DFT results

Task: estimate the DFT-PBEsol result for HfSiC2 (R3m) (remark: doubtful: the cell is unstable against strain in DFT).
Answer: stiffness matrix element C11 291.5 GPa, stiffness matrix element C12 97.86 GPa, stiffness matrix element C13 99.71 GPa, stiffness matrix element C33 373.8 GPa and stiffness matrix element C44 -15.24 GPa

Task: estimate the DFT-PBEsol result for TiWRuNi (F-43m).
Answer: D(E) averaged from about 0.2 eV below to about 0.2 eV above EF 1.122 states/eV per atom and Fermi-surface average of vF 2.221 10⁵ m/s

Task: estimate the Tersoff (force field) result for ordered Ge0.25Si0.75 (P3m1) (-2% biaxial strain in the (0001) plane).
Answer: average volume per atom 20.0 Å^3/atom

Task: estimate the PBE+SOC result for Rb (Im-3m) (-0.8% biaxial strain in the (001) plane).
Answer: D(E) averaged from about 0.2 eV below to about 0.2 eV above EF 0.763 states/eV per atom, Fermi-surface average of vF 8.063 10⁵ m/s, orientationally averaged unscreened plasma frequency 4.326 eV, Drude ħω_p (ab-plane component) 4.333 eV, ħω_p,c 4.311 eV and direction-averaged resistivity scaling figure of merit (ρ0λ) 22.28 10⁻¹⁶ Ω m²
Experiment gives unstrained Rb (Im-3m) a plasma energy of 3.65 eV (from optical plasma edge, core polarisation neglected).